Calculated properties

Formula  System  Functional  Remark  EB(Cl 2p3/2) (adsorbate-free surface E_vac = 0, calibrated to one experimental line) [eV]
HfO2 (amorphous, 6.7 surface OH per nm²)  Cl atom (in Cl3Zr; bonded to Zr, and to Hf of the surface) of the adsorbed product of the step O-H* + ZrCl4 → O-ZrCl3* + HCl, adsorbate coverage of 0.84 per nm²  r2SCAN ΔSCF on r2SCAN+rVV10 geometries  its lab check passed, but had no case like this; one small patch, and a learned potential made the glass; the product may have lower forms  203.16